First-principles data

At the r2SCAN meta-GGA level, cubic MgTaRu2 in Fm-3m shows a reflectance at 589 nm of 50.62 %, a refractive index at 589 nm of 4.007, an extinction coefficient at 589 nm of 2.718, a refractive index at 193 nm of 1.276 and an extinction coefficient at 193 nm of 2.631.

According to DFT-LDA, tetragonal Cd5S4Se in I4/m has a reflectance at 589 nm of 32.46 %, a refractive index at 589 nm of 3.634, an extinction coefficient at 589 nm of 0.218, a refractive index at 193 nm of 1.444 and an extinction coefficient at 193 nm of 2.059.

According to r2SCAN meta-GGA, hexagonal ZrCu2Sn in P63/mmc has a reflectance at 589 nm of 52.78 %, a refractive index at 589 nm of 4.617, an extinction coefficient at 589 nm of 2.749, a refractive index at 193 nm of 1.429 and an extinction coefficient at 193 nm of 2.371.

According to r2SCAN+rVV10, trigonal CrMo2O8 in P-3m1 (keeping the WMo2O8 lattice) has a reflectance at 589 nm of 12.95 %, a refractive index at 589 nm of 2.120, an extinction coefficient at 589 nm of 0.082, a refractive index at 193 nm of 1.633 and an extinction coefficient at 193 nm of 0.851.